Simulation summary

| formula | symmetry | theory | static dielectric constant |
|---|---|---|---|
| KScOF2 | P4/mmm, No. 123 | DFT-r2SCAN | 16.6 |